First-principles data

LiPt3BeZn (P4mm, #99) was studied in HSE06, intrinsic part, bands filled at 300 K, where its σSH (HSE06) equals 238 ħ/e S/cm and its SHC for spin along the spin-current direction (HSE06) equals 7 ħ/e S/cm.

Within DFT-r2SCAN, Li2Hf(CN2)3 (R-3c, #167) is found to have a mean atomic volume of 11 Å^3/atom.